Computed values

[r²SCAN] Ta5WCrC5 (Cm): volumetric mass density = 13.64 g/cc, formation energy ΔEcp relative to the most competing phases = 118 meV per atom, atomization energy per atom = 7.90 eV per atom, D(EF) = 0.37 per eV per atom
[r²SCAN] tetragonal Ti₅Ge₄ (P4₁2₁2, tetragonal): volumetric mass density = 6.11 g/cc, formation energy ΔEcp relative to the most competing phases = -19 meV per atom, atomization energy per atom = 5.06 eV per atom, D(EF) = 0.66 per eV per atom
[r²SCAN] orthorhombic LaRu₂SnN (Cmcm, orthorhombic): volumetric mass density = 8.65 g/cc, formation energy ΔEcp relative to the most competing phases = 105 meV per atom, atomization energy per atom = 5.47 eV per atom, D(EF) = 0.48 per eV per atom
[r²SCAN] Cr2GeC (Cmcm): volumetric mass density = 6.51 g/cc, formation energy ΔEcp relative to the most competing phases = 149 meV per atom, atomization energy per atom = 4.51 eV per atom, D(EF) = 0.42 per eV per atom; vs lab value: Cr2GeC (P63/mmc): density 6.88 g/cm³
[r2SCAN+rVV10] cubic Rb₃HTe (Pm-3m, cubic): volumetric mass density = 3.75 g/cc, formation energy ΔEcp relative to the most competing phases = -31 meV per atom, atomization energy per atom = 2.33 eV per atom
[r²SCAN] cubic Tm₃Ni₆Zn₂ (Im-3m, cubic): volumetric mass density = 9.86 g/cc, formation energy ΔEcp relative to the most competing phases = -16 meV per atom, D(EF) = 0.39 per eV per atom
[r2SCAN+U+rVV10] tetragonal VMoO₅ (vanadyl molybdate) (P4/n, tetragonal): volumetric mass density = 4.25 g/cc, formation energy ΔEcp relative to the most competing phases = 21 meV per atom
[r2SCAN+rVV10] monoclinic ThGeS₄ (P2₁/c, monoclinic): volumetric mass density = 4.85 g/cc, atomization energy per atom = 5.07 eV per atom
[r²SCAN] tetragonal LaRhAs (I4₁md, tetragonal): volumetric mass density = 7.96 g/cc, formation energy ΔEcp relative to the most competing phases = -2 meV per atom, atomization energy per atom = 5.36 eV per atom, D(EF) = 0.50 per eV per atom
[r2SCAN+rVV10] Ge3SbTe5 (P3m1): volumetric mass density = 6.31 g/cc, formation energy ΔEcp relative to the most competing phases = 30 meV per atom, atomization energy per atom = 3.12 eV per atom, D(EF) = 0.43 per eV per atom
[r2SCAN+U+rVV10] orthorhombic CuSiO₃ (copper metasilicate) (Pmma, orthorhombic): volumetric mass density = 4.16 g/cc, formation energy ΔEcp relative to the most competing phases = 35 meV per atom
[r²SCAN] Mn2Fe3 (C2/c): volumetric mass density = 6.94 g/cc, formation energy ΔEcp relative to the most competing phases = 175 meV per atom, atomization energy per atom = 3.92 eV per atom, D(EF) = 0.56 per eV per atom
[PBEsol] tetragonal TiSiSe (P4/nmm, tetragonal): volumetric mass density = 5.45 g/cc, D(EF) = 0.22 per eV per atom
[r²SCAN] tetragonal Cu₂MgO₄ (I4₁/a, tetragonal): volumetric mass density = 5.33 g/cc, formation energy ΔEcp relative to the most competing phases = 12 meV per atom, atomization energy per atom = 4.27 eV per atom
[r²SCAN] tetragonal ScIr₅As (P4/mmm, tetragonal): volumetric mass density = 16.63 g/cc, formation energy ΔEcp relative to the most competing phases = 168 meV per atom, atomization energy per atom = 6.43 eV per atom, D(EF) = 0.70 per eV per atom
[r²SCAN] CsBa2AgHg2Te2Se2F2 (Cm): volumetric mass density = 6.39 g/cc, formation energy ΔEcp relative to the most competing phases = 26 meV per atom, atomization energy per atom = 3.38 eV per atom